Computed values

Crystal & Space group & Method & Energy spacing of the two uppermost valence bands [eV] \\
\hline
monoclinic SiO2 & P2/c & r2SCAN meta-GGA & 0.00 \\